DFT results

When PtPd3Ni2Si3 in No. 38 is calculated with MACE-MPA-0 (machine-learned potential), the arithmetic mean of the Voigt and Reuss shear moduli is 59.94 GPa, the E_VRH is 161.6 GPa, the Hill-averaged Poisson ratio is 0.348, the longitudinal sound speed in the polycrystalline material is 5.113 km/s, the transverse wave speed cT in a polycrystalline solid is 2.466 km/s and the θD from elastic constants is 347.4 K.

When Zr3TiO8 in No. 21 is calculated with MACE-MPA-0 (machine-learned potential), the arithmetic mean of the Voigt and Reuss shear moduli is 38.74 GPa, the E_VRH is 107.5 GPa, the ΔH_mix relative to TiO2 (I41/amd) and ZrO2 (I41/amd) is 20.18 meV atom⁻¹, the Hill-averaged Poisson ratio is 0.387, the longitudinal sound speed in the polycrystalline material is 6.925 km/s and the transverse wave speed cT in a polycrystalline solid is 2.973 km/s.